Simulation summary

With r²SCAN, we obtain for Bi4Ru2O11 in P-1 (at 300 K) a frequency below which heat is carried (50%) of 34 cm-1 and a frequency below which heat is carried (90%) of 236 cm-1. Calculations on monoclinic AgGeSbO5 in C2/c (temperature: 300 K) with r²SCAN yield a frequency below which heat is carried (50%) of 71 cm-1 and a frequency below which heat is carried (90%) of 288 cm-1. Calculations on inverse spinel copper cobaltite in Imma (temperature: 300 K) with r²SCAN+U yield a frequency below which heat is carried (50%) of 84 cm-1 and a frequency below which heat is carried (90%) of 211 cm-1. With r²SCAN, we obtain for La3AlVS7 in P63 (at 300 K) a frequency below which heat is carried (50%) of 38 cm-1 and a frequency below which heat is carried (90%) of 117 cm-1. With r²SCAN+U, we obtain for trigonal PdFe2Ba3O9 in P-3m1 (temperature: 300 K) a frequency below which heat is carried (50%) of 66 cm-1 and a frequency below which heat is carried (90%) of 192 cm-1. With r²SCAN+U, we obtain for trigonal MnSrTeO6 in P312 (temperature: 600 K) a frequency below which heat is carried (50%) of 78 cm-1 and a frequency below which heat is carried (90%) of 250 cm-1. With r²SCAN, we obtain for monoclinic Ga2Sr3P4 in C2/c (temperature: 600 K) a frequency below which heat is carried (50%) of 41 cm-1 and a frequency below which heat is carried (90%) of 115 cm-1. Calculations on Ca2Cr2O5 in Ima2 (at 300 K) with r²SCAN+U yield a frequency below which heat is carried (50%) of 71 cm-1 and a frequency below which heat is carried (90%) of 329 cm-1.